Computed values

At the PBEsol level, cubic Zr₃NiAl₂N in Fd-3m, no. 227 shows a volumetric mass density of 6.25 g/cc, an energy relative to competing phases of -55 meV/atom and a Fermi-level density of states of 0.43 per eV per atom. At the r²SCAN level, tetragonal ScFePt₂ in P4/mmm, no. 123 shows a volumetric mass density of 13.26 g/cc, an energy relative to competing phases of 69 meV/atom, an atomization energy per atom of 5.86 eV/atom and a Fermi-level density of states of 0.34 per eV per atom. According to r2SCAN+rVV10, trigonal Rb₂Pd₃PtSe₆ in P-3m1, no. 164 has a volumetric mass density of 6.08 g/cc, an energy relative to competing phases of 8 meV/atom and an atomization energy per atom of 3.81 eV/atom. According to r2SCAN+U, Cu2Pt3O8 in C2/m has a volumetric mass density of 9.43 g/cc and an energy relative to competing phases of 79 meV/atom. According to r2SCAN+rVV10, tetragonal Sc₃Pd₇Au₂ in P4/mmm, no. 123 has a volumetric mass density of 11.14 g/cc, an energy relative to competing phases of -4 meV/atom, an atomization energy per atom of 5.18 eV/atom and a Fermi-level density of states of 0.16 per eV per atom. According to r²SCAN, tetragonal MgBeS₂ in I-42d, no. 122 has a volumetric mass density of 2.23 g/cc, an energy relative to competing phases of 63 meV/atom and an atomization energy per atom of 4.24 eV/atom. According to r²SCAN, RbSrFe4P4 in P4/mmm has a volumetric mass density of 4.51 g/cc, an energy relative to competing phases of 20 meV/atom, an atomization energy per atom of 4.10 eV/atom and a Fermi-level density of states of 0.64 per eV per atom. According to r2SCAN+U, monoclinic CuTaO₃ in C2/m, no. 12 has a volumetric mass density of 7.06 g/cc and an energy relative to competing phases of 29 meV/atom. At the r²SCAN level, monoclinic Ba₃Al₂ThO₈ in Pc, no. 7 shows a volumetric mass density of 6.28 g/cc, an energy relative to competing phases of 28 meV/atom and an atomization energy per atom of 6.34 eV/atom. According to vdW-DF-cx, hexagonal Zr₂Te₃ in P6₃/mmc, no. 194 has a volumetric mass density of 7.09 g/cc, an energy relative to competing phases of 61 meV/atom and a Fermi-level density of states of 0.92 per eV per atom. According to r2SCAN+rVV10, monoclinic DyInI₃Br in P2₁/c, no. 14 has a volumetric mass density of 4.79 g/cc and an energy relative to competing phases of 47 meV/atom. At the r2SCAN+rVV10 level, monoclinic PHF₄ in P2₁/c, no. 14 shows a volumetric mass density of 2.54 g/cc, an energy relative to competing phases of 24 meV/atom and an atomization energy per atom of 3.85 eV/atom. According to r2SCAN+rVV10, cubic Mg₂PtAu in Fm-3m, no. 225 has a volumetric mass density of 11.27 g/cc, an energy relative to competing phases of 23 meV/atom, an atomization energy per atom of 4.10 eV/atom and a Fermi-level density of states of 0.28 per eV per atom. At the r²SCAN level, Li2LuYFe2H12 in I-42d shows a volumetric mass density of 4.71 g/cc, an energy relative to competing phases of 0 meV/atom and an atomization energy per atom of 3.25 eV/atom. At the r2SCAN+rVV10 level, monoclinic CsNaSb in C2/m, no. 12 shows a volumetric mass density of 3.75 g/cc, an energy relative to competing phases of 77 meV/atom and an atomization energy per atom of 2.08 eV/atom. According to r2SCAN+D4, monoclinic HgSe in C2/c, no. 15 has a volumetric mass density of 8.41 g/cc and an energy relative to competing phases of 33 meV/atom. As measured, HgSe (F-43m) has a density of 8.25 g/cm³ (300 K). According to r²SCAN, In5S6 in P-3m1 has a volumetric mass density of 4.70 g/cc, an energy relative to competing phases of 38 meV/atom, an atomization energy per atom of 3.39 eV/atom and a Fermi-level density of states of 0.09 per eV per atom. At the r²SCAN level, hexagonal MgMoB₄ in P6/mmm, no. 191 shows a volumetric mass density of 5.00 g/cc, an energy relative to competing phases of 33 meV/atom, an atomization energy per atom of 5.67 eV/atom and a Fermi-level density of states of 0.16 per eV per atom. According to r²SCAN, orthorhombic LaPtRh₂O₆ in Cmmm, no. 65 has a volumetric mass density of 8.60 g/cc, an atomization energy per atom of 5.31 eV/atom and a Fermi-level density of states of 0.424 per eV per atom. At the HSE06 level, trigonal NaBi₃Ge₂As₆O₂₄ in P-3, no. 147 shows a volumetric mass density of 6.41 g/cc and an energy relative to competing phases of 5 meV/atom. According to r2SCAN+rVV10, olivine Li₂ZnBr₄ has a volumetric mass density of 3.54 g/cc, an energy relative to competing phases of 19 meV/atom and an atomization energy per atom of 2.96 eV/atom. At the r2SCAN+rVV10 level, orthorhombic GeSbSe in Cmm2, no. 35 shows a volumetric mass density of 5.17 g/cc, an energy relative to competing phases of 60 meV/atom and an atomization energy per atom of 3.29 eV/atom. At the r²SCAN level, YSeS in P21/c shows a volumetric mass density of 5.07 g/cc, an energy relative to competing phases of 80 meV/atom and an atomization energy per atom of 5.07 eV/atom. According to r2SCAN+rVV10, orthorhombic RbPrCdS₃ in Cmcm, no. 63 has a volumetric mass density of 4.24 g/cc and an energy relative to competing phases of 40 meV/atom.